Computed values

gas-phase reaction HfI4 + B(OH)(OSiH3)2 → Hf(OB(OSiH3)2)I3 + HI, second reactant: a molecular model of boron's hydroxyl; surface modeled: silica by ωB97X-D3(BJ) (remark: the new group bends back onto the metal, which a surface may not allow) → change in entropy from reactants to products at 298 K and 1 bar -13.1 J/(mol K), ΣZPE(products) − ΣZPE(reactants) -14.6 kJ/mol
gas-phase ligand exchange Ir(acac)(CO)2 + SiH(CH3)3 → IrH(CO)2 + Si(CH3)3(OC(CH3)(CHC(CH3)(O))), acac: acetylacetonate by ωB97X-D3(BJ) → change in entropy from reactants to products at 298 K and 1 bar 47.9 J/(mol K), ΣZPE(products) − ΣZPE(reactants) -6.1 kJ/mol
AlH(CH$_3$)$_2$ + HI → Al(CH$_3$)$_2$I + H$_2$ (gas-phase protonolysis) by ωB97X-D3(BJ) → change in entropy from reactants to products at 298 K and 1 bar -25.3 J/(mol K), ΣZPE(products) − ΣZPE(reactants) -1.1 kJ/mol
gas-phase reaction Al(CH3)3 + SiH(OSiH3)3 → AlH(CH3)2 + Si(CH3)(OSiH3)3, second reactant: a molecular model of a hydride; surface modeled: silica by ωB97X-D3(BJ) → change in entropy from reactants to products at 298 K and 1 bar -3.5 J/(mol K), ΣZPE(products) − ΣZPE(reactants) -1.3 kJ/mol
the gas-phase ligand exchange MoO2Br2 + SiH2I2 → MoO2BrI + SiH2BrI by ωB97X-D3(BJ) → change in entropy from reactants to products at 298 K and 1 bar 11.4 J/(mol K), ΣZPE(products) − ΣZPE(reactants) 0.4 kJ/mol
gas-phase silylation Ni(CH2CHCH2)Cp + SiH4 → Ni(CH2CHCH2)(SiH3) + CpH by ωB97X-D3(BJ) → change in entropy from reactants to products at 298 K and 1 bar 50.4 J/(mol K), ΣZPE(products) − ΣZPE(reactants) 4.1 kJ/mol
gas-phase ligand-exchange reaction ScBr$_3$ + Zn(C$_2$H$_5$)$_2$ → Sc(C$_2$H$_5$)Br$_2$ + Zn(C$_2$H$_5$)Br by ωB97X-D3(BJ) → change in entropy from reactants to products at 298 K and 1 bar 10.9 J/(mol K), ΣZPE(products) − ΣZPE(reactants) -3.0 kJ/mol
gas-phase NH$_3$ oxidative addition at the iridium center of [Ir(acac)(CO)] affording [IrH(acac)(NH$_2$)(CO)], acac: acetylacetonate by ωB97X-D3(BJ) (remark: a species has a lower, rearranged form) → change in entropy from reactants to products at 298 K and 1 bar -152.1 J/(mol K), ΣZPE(products) − ΣZPE(reactants) 3.8 kJ/mol